DFT results

Fe2NiB in Pnma, (021) surface / r2SCAN / work function φ 4.7 eV
Fe-Co compound FeCo₆ in R3̄, (213̄1) slab / r2SCAN / work function φ 5.1 eV
D88 Zr₅Si₃(101̄2) surface / r2SCAN / work function φ 3.8 eV
lanthanum platinum silicide (La₂PtSi₃) in P6/mmm, (101̄1) slab / r2SCAN / work function φ 2.9 eV
Co2MnSn in F-43m, (110) surface / r2SCAN / work function φ 4.5 eV
Pr-Pt-Bi compound PrPtBi in F4̄3m, (100) slab / r2SCAN / work function φ 3.7 eV
Zr-Rh-Ga compound Zr₂Rh₅Ga in P4/mmm, (111) slab / r2SCAN / work function φ 4.2 eV
barium chromium arsenide (BaCr₂As₂) in I4/mmm, (105) slab / r2SCAN / work function φ 3.2 eV
WMo3 in Fm-3m, (110) surface / r2SCAN / work function φ 4.6 eV